Computed values

[DFT-PBE] AuAg9In2 [Cmmm], -1.6% uniaxial strain along [100]: N(E) within ~0.4 eV of EF = 0.284 states/eV per atom
[DFT-PBE] AsAl3B2N6 [P3m1] (remark: doubtful): N(E) within ~0.4 eV of EF = 0.254 states/eV per atom